Simulation summary

Within B3LYP-D4/C-PCM with 12 explicit outer waters, [WO3(C6H5O)(OH)]²⁻(aq) (trigonal bipyramidal, singlet, ligand bound by 1 phenolic O; ligand, in any protonation state: phenolate) is found to have a mean W–O bond length to the ligand's phenol group of 2.154 angstrom, a mean bond length ⟨W–O_oxo⟩ of 1.785 angstrom, a mean W–OH bond distance of 1.976 angstrom, a total number of HBs donated to the outer solvating waters of 0.00 and a number of hydrogen bonds accepted from outer-sphere water molecules of 7.